First-principles data

## amorphous InGaZnO_x (In/Ga/Zn molar ratio 10/1/1), In atom (neighbours O at 2.12, 2.17, 2.18, 2.21 and 2.39 Å; H at 1.82 Å; nearest metal Ga at 3.15 Å; 1.82 Å from the defect) at an O vacancy with one H 2.6 Å away (charge -1; as H on metal; the missing O was bonded to 3 In; the metals nearest to the vacant site are In at 1.9 Å, In at 2.2 Å, In at 2.3 Å, In at 2.9 Å and Zn at 3.2 Å)
HSE06 on r2SCAN geometries results
remark: such values missed their lab check, which had only other elements; a learned potential made the glass; it may ionize in a larger cell; metals trap two of the electrons, and in HSE06 such forms are almost never as stable as charge +1
¹¹⁵In C_Q: -180 MHz
EFG asymmetry parameter η: 0.89

## sapphire (aluminum oxide), carbon–carbon defect pair (C_Al–C_Al), charge +4, Ci symmetry, local vibrational mode: the 2nd highest of 6, shared by the defect's C and C
PBEsol at r2SCAN's lattice results
remark: its lab check passed, but had no case like this
harmonic frequency ω: 1479 cm-1

## gallium zinc oxide (amorphous, 1 Ga per 2 Zn), random atom, defect-free
HSE06 ΔSCF on r2SCAN geometries results
remark: not checked against measurements; a learned potential made the glass
E_b(O 1s, highest of 56 sites) − E_b(O 1s, defect-free film mean): 1.09 eV
1σ scatter in ΔE_B(O 1s) over 56 sites: 0.44 eV
O 1s XPS binding energy shift from the oxygen average of the defect-free film, mean of the 12 sites coordinated to 2 Ga and 1 Zn: 0.10 eV
O 1s XPS binding energy shift from the oxygen average of the defect-free film, mean of the 5 sites coordinated to 2 Ga and 2 Zn: 0.29 eV
O 1s XPS binding energy shift from the oxygen average of the defect-free film, mean of the 11 sites coordinated to 1 Ga and 2 Zn: -0.35 eV
O 1s XPS binding energy shift from the oxygen average of the defect-free film, mean of the 18 sites coordinated to 1 Ga and 3 Zn: 0.15 eV

## Rh atom inserted into amorphous Y2Si2O7, charge 0, mean over cells
HSE06 on r2SCAN geometries results
remark: not checked against measurements; a learned potential made the glass; a lower path may be missing
activation barrier for moving 10 Å from the ground-state site: 1.46 eV

## wurtzite beryllium oxide, iridium-for-beryllium substitution, with the pure elements as reservoirs
rev-vdW-DF2 with HSE06 band edges results
remark: not converged with the cell's size; not checked against measurements
midgap formation energy: 11.71 eV
most stable charge state with the Fermi level at midgap: 0.00 e

## pristine (111) facet of bixbyite-phase In2O3, etch step (*Cl)2(*O)2(*OH)InCl → the surface without it + InCl3(g) (InCl3 leaving; once the site has reacted with 3 HCl), 1.78 nm² cell
RPBE//r2SCAN+rVV10 results
remark: not checked against measurements; it's only for a move to another site; other bonds change too
ΔE to the adsorbed products, before desorption: -0.89 eV

## subsurface S migration toward the Si-terminated (112) surface of tetragonal-phase MoSi2, 1.2 S atoms/nm², from its most stable site up to 2.15 Å deep to that on the surface
r2SCAN+rVV10 on rescaled rev-vdW-DF2 geometries results
remark: not checked against measurements; metastable, as a structure with a displaced host atom lies over 1 eV lower; the saddle leads to a state with a displaced host atom; not the effective barrier, as the route passes a lower minimum that would trap the atom
energy of the saddle point relative to the starting site, without zero-point energy: 0.26 eV

## Al3GaP4 (space group P-43m), vanadium-for-aluminum substitution, an ordered alloy
HSE06 results
remark: this method missed its lab check on levels
zero-phonon transition energy for hole capture by the q = -1 defect: 1.96 eV
lattice relaxation energy for hole capture by the -1 charge state: 0.19 eV
mean phonon energy E_ph for capture of a hole by the -1 charge state: 40 meV
lower-bound Huang-Rhys factor for capture of a hole by the defect with charge -1: 4.6
classical hole capture barrier from the configuration coordinate diagram (initial charge -1): 4.25 eV
emission peak energy for radiative hole capture in charge state -1: 1.78 eV